Calculated properties

1. β-Si₃N₄(0001) (NH₂: 6.0 nm⁻², NH: 6.0 nm⁻²), band of the symmetric N-H stretch of NH2 bonded to Si (one mode per cell) at the reacting site after the step N-H* + Hf(NMe2)4 → N-Hf(NMe2)3* + HNMe2, 1.5 nm² surface cell: rev-vdW-DF2 (remark: such values missed their lab check in r2SCAN+rVV10; the product may have lower forms) harm. freq. 3377 1/cm
2. a single W adatom on Mo(110) with Zr in a quarter of its top layer: transition-state theory on RPBE with r2SCAN+rVV10's prefactor (remark: not checked against measurements; the added element's arrangement is assumed) single-path hopping rate in the most favorable direction at 25 °C 1.7e-22 s⁻¹, single-path hopping rate in the most favorable direction at 100 °C 1.3e-15 s⁻¹, single-path hopping rate in the most favorable direction at 250 °C 9e-08 s⁻¹, single-path hopping rate in the most favorable direction at 400 °C 0.0020 s⁻¹
3. rutile (TiO₂), Ir_{Ti}, charge +3, spin 1, about D2h symmetry, nucleus: O with 3 Ti at 1.93 to 2.01 Å, 3.5 Å from the atom with the most spin, mean of 4 alike: r2SCAN on HSE06 geometries (remark: the ground state is unsure; the sign means little, as η is near 1) C_Q(¹⁷O) -1.17 MHz
4. α-quartz SiO2 [P3221], Zr on Si's site next to a vacancy of O, net spin 1 μB at charge +1 and 0 μB at charge 0: r2SCAN (remark: one charge is never the lowest (negative U); from an extrapolated curve; such barriers missed their lab check, and real ones can be far lower) ΔE_b for electron capture, q = +1 (classical, from potential energy curves along the configuration coordinate) 1.77 eV
5. unmodified TiC (100) surface, ordered monolayer of the phosphonic acid C6H7O3P (R-PO(OH)2 → RPO3H* + ½ H2, R = phenyl): r2SCAN+rVV10 on rev-vdW-DF2 geometries (remark: this kind of calculation missed its lab check) energetically most favorable coverage on a per-molecule basis (out of 3.06, 3.57 and 4.29) 3.57 molecules/nm²
6. Pd(111) + 3.8 Br nm⁻² (terrace), etch step *PdBr + *Br → PdBr2(g) (the Pd is an adatom, and takes Br from the terrace), 1.05 nm² supercell: r2SCAN+rVV10 (remark: not checked against measurements; r2SCAN+rVV10's magnetism here may be an artefact; the open-shell product is less sure) reaction energy to the separated products 3.71 eV, ΔE_des of the gaseous product 4.11 eV, E_des of the product from its lowest-energy adsorbed state found 4.24 eV
7. intermetallic TiAl₃ [I4/mmm, No. 139], D0₂₂, [100] uniaxial-stress tension (transverse and shear stresses zero): RPBE true tensile stress σ at ε = 12.8% 16.0 GPa, true tensile stress σ at ε = 13.1% 16.0 GPa, true tensile stress σ at ε = 13.4% 15.5 GPa, true tensile stress σ at ε = 13.8% 9.12 GPa, true tensile stress σ at ε = 15% 6.13 GPa
8. an extra Ti atom in organosilicate glass (SiCOH) with one methyl group to each Si, charge +1, mean over cells: r2SCAN (remark: not checked against measurements; the glass is a bond-switching model; a saddle is unconfirmed; an electronic state is unsure; a lower path may be missing) energy barrier to migrate 10 Å from the most stable site 1.95 eV
9. initially bare monoclinic HfO2(-111), then modified (O replaced by S: 6.9 per nm²), recoil ejection of HfS from the surface, kick along the outward normal to the group HfS as a whole with ligands that it shared with its neighbours, which has 4 Hf-S and 1 S-Hf bonds to the surface and whose Hf lies 1.21 Å below the highest atom, 1.31 nm² cell at 0 K, one trajectory after a recoil of 16.34 eV, the departing fragment being the kicked atoms with any ligands that hung on them, less any that have broken away: r2SCAN molecular dynamics peak retarding force on the leaving fragment 4.88 eV/Å, rise of the leaving fragment at the point of greatest force pulling it back 3.25 Å
10. amorphous In-Ga-Zn oxide (In:Ga:Zn = 1:3:2), Ga atom (with a share of the trapped electrons; neighbours O at 1.88, 1.90 and 2.03 Å; nearest metal Zn at 2.47 Å; 1.57 Å from the defect) at an O vacancy with one H 3.9 Å away (charge -1; as H on metal; the missing O was bonded to 1 Ga and 3 Zn; the metals nearest to the vacant site are Ga at 1.6 Å, Zn at 1.6 Å, Ga at 2.0 Å, Ga at 3.2 Å and Ga at 3.3 Å): HSE06 ΔSCF on r2SCAN geometries (remark: not checked against measurements; a learned potential made the glass; it may ionize in a larger cell; metals trap two of the electrons, and in HSE06 such forms are almost never as stable as charge +1; without the cell's charged background, about 0.2 eV higher per unit of positive charge) Ga 2p core-level binding energy shift relative to the Ga average in the defect-free film -0.89 eV
11. t-PbZr₀.₅Ti₀.₅O₃(001) (space group P4mm) between TiC(001) electrodes in short circuit, 16 cation planes thick, ending in (Zr,Ti)O2 below and PbO above, ordered alloy, rock-salt TiC strained to fit the film, abrupt single-domain model, polarized away from the top interface: PBEsol on r2SCAN+rVV10 geometries (remark: not checked against measurements; the electrode is strained by up to 7.7%; carriers spilled into the film in r2SCAN+rVV10, so barriers and fields reflect a pinned band edge, not the interface) out-of-plane electric field E_z inside the film (negative if antiparallel to P) -4.6 MV/cm
12. cubic BAs, Si_{B}-Si_{B} complex, charge-state-specific ground-state geometry: r2SCAN (remark: the pair may not be bound; not checked against measurements) (+/0) thermodynamic transition level above the valence band edge 1.17 eV, pressure coefficient of the (+1/0) transition level relative to the valence band maximum -7 meV/GPa, pressure dependence of the (+1/0) level depth below E_C, d(E_C − E_T)/dP 0 meV/GPa
13. added cobalt atom in amorphous SiO₂ of normal density made by bond switching, charge state +1, E_F at midgap, averaged over the lowest-energy site of each cell: PBEsol on r2SCAN geometries (remark: not checked against measurements; the glass is a bond-switching model) solution energy referenced to bulk Co 3.46 eV, solution energy relative to a free cobalt atom -2.36 eV
14. SiC [P6₃mc, No. 186], Li_i at the 30° Si-core Shockley partial in the basal plane, 4H polytype, Burgers vector 1/3⟨1-100⟩, line along ⟨11-20⟩, glide plane (0001), core structure: glide set, with its core atoms paired along the line, one defect per 12.3 Å of line: r2SCAN nearest-neighbour distance of Li in the bulk, charge state +1 1.89 Å, net charge on the lithium atom from Löwdin population analysis, for the bulk defect with total charge +1 0.79 e
15. a-InZnO (In:Zn = 1:2), In atom (bonded to 5 O; to 4 O without the defect; 3.26 Å from the defect) at an O vacancy (charge +2; the missing O was bonded to 1 In and 3 Zn; nearest metals Zn at 1.8 Å, In at 2.5 Å, Zn at 2.5 Å, Zn at 2.6 Å and In at 3.3 Å): r2SCAN (remark: not checked against measurements; a learned potential made the glass; includes a lasting rearrangement of the glass; without the cell's charged background, about 0.2 eV higher per unit of positive charge; with the core hole its sign may differ) initial-state In 1s core-level binding energy shift relative to the In average in the defect-free film 0.14 eV, In 1s binding energy shift without final-state effects, relative to the same atom in the absence of the defect -0.01 eV
16. gaseous FeO(OH), name: hydroxooxoiron: binary-encounter-Bethe (BEB) theory on Hartree-Fock orbitals with an ωB97M-V threshold (remark: not checked against measurements; its ionization threshold is unsure; a ground state's spin is unsure) electron-impact ionization rate constant (Maxwellian EEDF, T_e = 2 eV) 8.2e-17 m³/s, electron-impact ionization rate constant (Maxwellian EEDF, T_e = 3 eV) 8e-16 m³/s
17. MgO [Fm-3m], interstitial P, charge -1, no free-carrier scattering, 1e20 defects/cm³: r2SCAN + T-matrix and Boltzmann transport (remark: this method missed its lab check on dopants that give free carriers; the defect's scattering is probably a little low) lattice thermal conductivity κ_L at 200 K 41.2 W/mK, lattice thermal conductivity κ_L at 400 K 25.1 W/mK, lattice thermal conductivity κ_L at 600 K 17.9 W/mK
18. monoclinic Ga₂O₃, Zr_{Ga}-Ca_{Ga} complex, charge +1, spin 1/2, on the Ga site with 6 O at a mean 2.00 Å and the Ga site with 6 O at a mean 2.00 Å, about C1 symmetry, nucleus: Ca with 6 O at 2.15 to 2.31 Å, part of the defect, 2.29 Å from the atom with the most spin: r2SCAN on HSE06 geometries (remark: the isotropic part lacks core polarization) a_iso for calcium-43 2.78 MHz, anisotropic ⁴³Ca hyperfine constant b (A∥ = a + 2b) -0.28 MHz
19. gaseous Ru(PhEt), name: (ethylbenzene)ruthenium: G0W0@ωB97X-D3(BJ)//ωB97X-D3(BJ) (remark: not checked against measurements) negative of the energy of occupied level 1 relative to vacuum, counted from the highest, degenerate levels grouped 6.2 eV, negative of the energy of occupied level 2 relative to vacuum, counted from the highest, degenerate levels grouped 6.6 eV, negative of the energy of occupied level 3 relative to vacuum, counted from the highest, degenerate levels grouped 6.6 eV, negative of the energy of occupied level 4 relative to vacuum, counted from the highest, degenerate levels grouped 7.4 eV, negative of the energy of occupied level 5 relative to vacuum, counted from the highest, degenerate levels grouped 7.5 eV, negative of the energy of occupied level 6 relative to vacuum, counted from the highest, degenerate levels grouped 9.8 eV
20. intermetallic PtAl₂ [Fm3̄m, No. 225], Be impurity, chemical potentials bounded by the elemental phases or spontaneous vacancy formation, competing compounds not considered: PBEsol on r2SCAN geometries (remark: the same calculation in r2SCAN missed its lab check) equilibrium activation energy for diffusion by the Al vacancy mechanism, relative to its most stable site (Pt-rich limit) 2.07 eV, equilibrium E_a for Al-vacancy-assisted diffusion from the ground-state site, Al-rich 4.48 eV
21. Al₃O₃N (amorphous), one Ne atom, at one cell's bottleneck, in a ring of 5 Al, 1 N and 4 O atoms, centred 1.61 Å from the nearest atom of the undisturbed glass, closest contact Ne to O 2.12 Å: r2SCAN+rVV10 (remark: a learned potential made the glass) distance covered in the barrier-crossing hop 6.2 Å, maximum host-atom displacement between the endpoints of the migration step 0.4 Å, energy barrier for that single jump from its higher-energy side at coarser settings 1.05 eV, activation energy for that single hop out of the deeper well (coarser computational settings) 2.00 eV
22. the reaction Ru(CH3)Cp(CO)2* → Ru(CH3)Cp(CO)* + CO* on Ru(0001) precovered with 6.3 CH3 per nm², 1.59 nm² cell: rev-vdW-DF2 (remark: the layer rearranges into a higher form than its reference, and a lower one may exist; the search may have missed a lower arrangement of the layer) Ru-C bond length in the transition state (breaking bond) 2.67 Å, ν_imag of the transition state (magnitude, slab frozen) 135 1/cm, transition-state net Bader charge of the adsorbate -0.75 e, zero-point vibrational energy correction to the forward reaction barrier 0.00 eV
23. SiO₂/Si(001) interface, Si atom (bonded to 1 H at 1.49 Å and 3 Si at 2.31 to 2.53 Å; 3.9 Å from the defect's centre; 0.9 Å into the Si from the interface) at a regular Si-Si bond with added H (charge -1; 0.3 Å into the amorphous SiO2 from the interface) in a stack: HSE06 ΔSCF (remark: atoms' shifts narrowly missed their lab check; one small model of the interface; the passivant doesn't stay bonded at the defect; the frozen core made Si's shifts 12% too large in test molecules) Si 2p core-level shift relative to the mean binding energy inside defect-free Si -1.10 eV
24. hydrogen interstitial (H_i) in amorphous In-Ge oxide with In:Ge = 5:1, +1 charge state, OH with O bonded to In×3 (2.20/2.29/2.40 Å), d(H···O) = 1.82 Å to the next O: r2SCAN (remark: a learned potential made the glass; this method's wavenumbers just missed their lab check) harmonic O–H bond-stretching wavenumber 3368 1/cm, interatomic distance of the O–H bond 0.984 Å, Bader charge of the hydrogen atom 0.60 e